Ag$_{2}$HgSnTeSe$_{3}$ (P1, triclinic) was studied in optB86b-vdW, where its enthalpy of formation equals -0.14 eV atom⁻¹.

Ba$_{8}$Fe$_{8}$O$_{21}$ (P1, triclinic) was studied in r²SCAN+U, where its enthalpy of formation equals -2.30 eV atom⁻¹.

AgPt$_{2}$Se$_{2}$S$_{2}$ (P2/m, monoclinic) was studied in r²SCAN+rVV10, where its enthalpy of formation equals -0.38 eV atom⁻¹.

Within r2SCAN, NiV2Te2O10 (P-1) is found to have an enthalpy of formation of -1.77 eV atom⁻¹.

Zr$_{3}$Te$_{2}$ (I4/mmm, tetragonal) was studied in r²SCAN+rVV10, where its enthalpy of formation equals -0.85 eV atom⁻¹.

Within rev-vdW-DF2, NbMoSe4 (P-6m2) is found to have an enthalpy of formation of -0.76 eV atom⁻¹.

Within r2SCAN, Hf$_{6}$CN$_{2}$ (P$\bar{3}$1m, trigonal) is found to have an enthalpy of formation of -1.16 eV atom⁻¹.

CsLaO$_{2}$ (P6$_{3}$/mmc, hexagonal) was studied in r²SCANh, where its enthalpy of formation equals -2.81 eV atom⁻¹.

Ti2CdC (P63/mmc) was studied in PBEsol, where its enthalpy of formation equals -0.60 eV atom⁻¹.

CaPbTi$_{2}$O$_{6}$ (Amm2, orthorhombic) was studied in PBEsol, where its enthalpy of formation equals -2.80 eV atom⁻¹.

Ba$_{4}$Nb$_{2}$O$_{9}$ (P6$_{3}$/m, hexagonal) was studied in HSE06, where its enthalpy of formation equals -2.98 eV atom⁻¹.

Bi$_{6}$GaO$_{12}$ (R$\bar{3}$, rhombohedral) was studied in r2SCAN, where its enthalpy of formation equals -1.18 eV atom⁻¹.

Ti$_{3}$InH (Pm$\bar{3}$m, cubic) was studied in r2SCAN, where its enthalpy of formation equals -0.34 eV atom⁻¹.

Within r2SCAN, PtSeS (P3m1) is found to have an enthalpy of formation of -0.44 eV atom⁻¹.

Mg$_{2}$CdZn$_{2}$S$_{5}$ (Cmc2$_{1}$, orthorhombic) was studied in r2SCAN, where its enthalpy of formation equals -1.21 eV atom⁻¹.

BaZnB$_{2}$O$_{5}$ (C2, monoclinic) was studied in r2SCAN, where its enthalpy of formation equals -2.61 eV atom⁻¹.